Calculated properties

LC-ωPBE-D3(BJ)/SMD//B3LYP-D4 predicts that HF2⁻-mediated Si–N bond breaking in the Si(OH)3-NHSiH3 cluster model of silicon nitride in water (6 additional explicit water molecules, 1 M etchant, associative pathway, not the lowest path found) (remark: this method missed its lab check; ωB97M-V's Si-N barriers are far below those from measured etch rates) has an activation free energy at 25 °C (largest rise from the reactants or any earlier minimum) of 59.6 kJ/mol.
HSE06 ΔSCF on r2SCAN geometries predicts that an In atom (with a share of the trapped electrons; neighbours O at 2.14, 2.16, 2.17 and 2.18 Å; nearest metal In at 3.05 Å; 5.47 Å from the defect) at interstitial H (charge -1; as a hydroxyl; nearest metals In at 2.6 Å, In at 2.7 Å, In at 2.7 Å, In at 3.0 Å and In at 3.1 Å) in amorphous In-Zn oxide (In:Zn = 5:1) (remark: not checked against measurements; a learned potential made the glass; it may ionize in a larger cell; metals trap two of the electrons, and in HSE06 such forms are almost never as stable as charge +1; includes a lasting rearrangement of the glass; without the cell's charged background, about 0.2 eV higher per unit of positive charge) has a core-electron binding energy shift ΔCEBE of In 3d from the In mean in the defect-free film of -0.54 eV.
r2SCAN+rVV10//rev-vdW-DF2 predicts that solid Fe(C5H4I)(C5H5) (C5H4I has SMILES Ic1cc[cH-]c1) (molecular crystal, space group Pc, 4 formula units per primitive cell) (remark: the same calculation in rev-vdW-DF2 missed its lab check on differences between like compounds) has a sublimation energy excluding zero-point and thermal contributions of 95.3 kJ/mol and a molar enthalpy of sublimation at T = 298 K of 90.6 kJ/mol.
r2SCAN+rVV10 gives a C atom (in a molecule with no bond to the surface; bonded to 3 H and C; 0.5 Å below the adsorbate-free surface's top heavy atom) of intact adsorbed Hf(MeCp)2Me(OMe) on α-cristobalite SiO2(101) with OSiMe3 and OH coverages of 2.4 and 2.4 nm⁻² (θ = 0.61 nm⁻²) (remark: one of several forms of this termination) an internuclear distance of the carbon-hydrogen bond of 1.09 Å and a d(C–C) of 1.49 Å.
RPBE on r2SCAN geometries predicts that one impact of a neutral 50 eV Ar atom on chlorinated monoclinic HfO2(-111) with 2.3 terminal Cl per nm² and 6.9 bridging Cl per nm² (incident along the surface normal, on a trajectory passing 0.48 Å from the Cl atom 1.1 Å above the top and 1.72 Å from the Hf atom 0.6 Å below the top, substrate at 0 K, at the moment of maximum force on the projectile) (remark: not checked against measurements; one trajectory, not a mean) has a potential energy relative to the slab at rest and the projectile at infinity of 22.39 eV.
ωB97M-V/SMD//B3LYP-D4 gives the aqueous cleavage of the Ge-Si bond of Ge(SiH3)3-SiH3 (a cluster model of SiGe) by NH2O⁻ (3 further explicit waters, etchant at 1 mol/L, direct path with no adduct) (remark: this method missed its lab check) a ΔE_el(separated reactants → reactant complex) of -32.9 kJ/mol, a ΔE_el(INT, bond cleaved, new group on the central atom) vs. separated reactants of 61.7 kJ/mol, an electronic energy of transition state 2 with respect to the isolated reactants, Ge-O formation and H transfer of 96.8 kJ/mol and an electronic energy change from the isolated reactants to the product complex of -8.1 kJ/mol.
r2SCAN+rVV10//rev-vdW-DF2 predicts that CH3OH* → CH3O* + H* on Ir(211) already carrying 12.8 × 10¹⁴ F adatoms/cm² (lateral cell area: 1.09 nm²) (remark: not checked against measurements; the layer rearranges into a higher form than its reference, and a lower one may exist) has a reaction energy for separately adsorbed reactants and products of 0.68 eV.
RPBE//r2SCAN+rVV10 predicts that the reaction O-H* + O-Hf(NMe2)3* → (O)2Hf(NMe2)2* + HNMe2 (later ligand exchange; following O-H* + Hf(NMe2)4 → O-Hf(NMe2)3* + HNMe2; the grafted Hf is bonded to two O of the surface) on hydroxylated monoclinic ZrO2(-111), with 4.5 bridging OH per nm² (1.33 nm² cell) (remark: r2SCAN+rVV10 missed its lab check on barriers; may be largely strain) has a reaction barrier, largest energy increase from a minimum to a saddle of 0.89 eV and a backward barrier, largest climb from a minimum to a saddle of 1.07 eV.